Calculated properties

We ran r²SCAN on Ga3AlP3Sb [Amm2] and found that its ΔE$_{f}$ is -0.41 eV atom⁻¹. We ran PET-OMat-S (machine-learned potential) on Mg$_{3}$BN$_{3}$ [P4/mmm] (initial structure: P4/mmm) and found that its G$_{VRH}$ is 54.75 GPa, its E$_{VRH}$ is 141.0 GPa, its stiffness matrix element C11 is 243.6 GPa, its stiffness matrix element C12 is 27.91 GPa, its stiffness matrix element C13 is 56.56 GPa and its stiffness matrix element C33 is 226.8 GPa. We ran HSE06+D3 on C$_{2}$INO [P$\bar{1}$] (external pressure of 8 GPa) (remark: without LO-TO splitting) and found that its top zone-centre optical mode is 2375 cm^-1. When Pt2NiIn [P4/mmm] is calculated with GGA-PBEsol (remark: without LO-TO splitting), the top zone-centre optical mode is 205 cm^-1. We ran r2SCAN+SOC on WPt$_{2}$ [Immm] (under uniaxial strain of -1.5% in the [100] direction) and found that its electronic density of states near the Fermi level (within about 0.2 eV) is 0.525 states/eV per atom, its average Fermi velocity is 5.684 10⁵ m/s, its total energy per atom referenced to zero strain is 4.399 meV/atom and its uniaxial stress σ (positive in tension) is -6.481 GPa. We ran GGA-PBEsol on MgBeGe2AsP3 [P1] and found that its incompressibility is 74 GPa. When Y$_{3}$Sc$_{3}$RhSi$_{2}$ [P$\bar{6}$2m] is calculated with LDA (remark: doubtful: it includes the strain energy of another functional's geometry), the ΔE$_{f}$ is -0.70 eV atom⁻¹. We ran PET-OMat-S (machine-learned potential) on MgY$_{2}$Al$_{7}$ [P$\bar{4}$m2] and found that its G$_{VRH}$ is 21.14 GPa, its E$_{VRH}$ is 57.09 GPa, its stiffness matrix element C11 is 81.96 GPa, its stiffness matrix element C12 is 49.05 GPa, its stiffness matrix element C13 is 52.76 GPa and its stiffness matrix element C33 is 103.4 GPa. We ran r²SCAN on Zr$_{2}$InN [R$\bar{3}$m] and found that its mean atomic volume is 17.5 Å³ per atom. When PtAg$_{3}$ [Pm$\bar{3}$m] (external pressure of 2 GPa) is calculated with vdW-DF2, the average Fermi velocity is 8.930 10⁵ m/s. When Cd$_{2}$B [P$\bar{3}$m1] is calculated with r2SCAN+SOC, the electronic density of states near the Fermi level (within about 0.2 eV) is 0.284 states/eV per atom. When InGaZnO$_{4}$ [R3m] (-3% biaxial strain parallel to (0001)) is calculated with AM05, the computed E$_{g}$^dir is 1.270 eV. As measured, unstrained InGaZnO4 (R-3m) has a band gap of 3.5 eV (single crystal). When Sc$_{2}$Mn$_{3}$Sn [C2/m] is calculated with r²SCAN, the net magnetic moment μ is 1.70 Bohr magnetons per atom. We ran r²SCAN on GaAl2As3 [C222] and found that its lowest zone-centre optic mode frequency (negative when imaginary) is 85.66 cm^-1, its average κ$_{L}$ at 300 K is 38.06 W/(m·K) and its lattice thermal conductivity (κ$_{xx}$ + κ$_{yy}$ + κ$_{zz}$)/3 at 300 K with one isotope per element is 38.59 W/(m·K). We ran GGA-PBEsol on K$_{2}$AuBr$_{2}$Cl$_{2}$ [Cmmm] (-0.5% biaxial strain parallel to (001)) and found that its mean atomic volume is 30.6 Å³ per atom. We ran HSE on Rb$_{2}$MgI$_{2}$Cl$_{2}$ [I4/mmm] and found that its computed E$_{gap}$ is 4.40 eV.